First-principles data

HSE06-D3(BJ) on r2SCAN+rVV10 geometries run on HfSSe-on-HfS2 bilayer with the HfSSe layer ordered Se-Hf-S upward, in the intermediate stacking midway between AbC AbC and AbC BcA, site order bottom to top, uppercase = anion, coherently strained layers (remark: not checked against measurements; sensitive to the layer spacing, which this method didn't relax) finished: energy relative to AbC AbC stacking = 36.82 meV per unit cell
HSE06 on r2SCAN geometries run on amorphous Ga-Zn mixed oxide with a molar Ga-to-Zn ratio of 1:5, O atom (bonded to 2 Ga and 1 Zn; to 2 Ga and 2 Zn without the defect; 2.79 Å from the defect) at an O vacancy holding two H (charge 0; as two H on metals; the missing O was bonded to 2 Ga and 1 Zn; nearest metals Ga at 1.8 Å, Zn at 2.0 Å, Ga at 2.8 Å, Zn at 3.2 Å and Zn at 3.3 Å) (remark: such values missed their lab check; a learned potential made the glass; includes a lasting rearrangement of the glass; the sign means little, as η is near 1) finished: quadrupole coupling C_Q of ¹⁷O = -5.39 MHz